Calculated properties

r2SCAN+rVV10 shifted to the HSE06 gap predicts that FrRb3H4 [I4/mmm] has a refractive index in the long-wavelength limit of 1.67, a high-frequency dielectric constant of 2.78, a refractive index at a wavelength of 589 nm of 1.73, an optical birefringence (λ → ∞) of 0.006, a birefringence (λ = 589 nm) of 0.007 and an Abbe's number of 15.
r²SCAN gives Sr3PdAl3Si2 [P-62m, no. 189] a bare conduction-electron plasma energy Ep of 2.86 eV, a lowest of the three principal unscreened plasma energies of 1.81 eV, a lowest-energy plasmon of 13.00 eV, a percentage of solar radiation absorbed by an opaque slab of 48 %, a luminous transmittance of a 10 nm thick film of 21 % and a width of the hyperbolic region of 0.06 eV.
r²SCAN gives BeGeAsP [Cc, no. 9] a G-modulus of 64.5 GPa, a Young's modulus E of 154 GPa, a Poisson's ratio of 0.19, a calculated density of 4.19 g/cm3, a hydrostatic bulk modulus of 83.7 GPa and a universal anisotropic index of 0.27.
r²SCAN predicts that NiPt3B2 [C2/m, no. 12] has a zz component of the Ni electric-field-gradient tensor in its principal axis system of -3.29 ×10²¹ V/m², an electric field gradient asymmetry η at the nickel nucleus of 0.05, a magnitude of the Ni quadrupole coupling constant of 12.9 MHz and a highest NQR transition frequency for Ni of 6.45 MHz.
HSE06 predicts that Na2AgUSe4 [P2/m, no. 10] has a calculated energy band gap of 0.4 eV.
r²SCAN gives CoSbS2 [R-3m, no. 166] an electron occupation of the 3d subshell per cobalt atom of 7.7, a cobalt 3d band centre (filled states only, Fermi level at zero) of -2.35 eV, an electron occupation of the 5s subshell per antimony atom of 1.9, an antimony 5s band centre (filled states only, Fermi level at zero) of -9.00 eV, an electron occupation of the 5p subshell per antimony atom of 2.8 and an antimony 5p band centre (filled states only, Fermi level at zero) of -3.58 eV.
r²SCAN gives BaPd5As2 [Immm, no. 71] an electron occupation of the 5p subshell per barium atom of 6.0, a barium 5p band centre (filled states only, Fermi level at zero) of -13.46 eV, an electron occupation of the 4d subshell per palladium atom of 9.3, a palladium 4d band centre (filled states only, Fermi level at zero) of -2.95 eV, an electron occupation of the 4s subshell per arsenic atom of 1.6 and an arsenic 4s band centre (filled states only, Fermi level at zero) of -11.84 eV.
r2SCAN+rVV10 shifted to the HSE06 gap predicts that Tl2CuHgI6 [C2/m, no. 12] has a calculated optical absorption onset relative to Eg of 0.14 eV, a threshold energy for direct absorption of 10 per micrometer of 1.27 eV, a 589 nm absorption coefficient due to k-conserving transitions of 16 per μm and an ideal solar cell efficiency for a 0.5 μm thick absorber with direct absorption only of 24.7 %.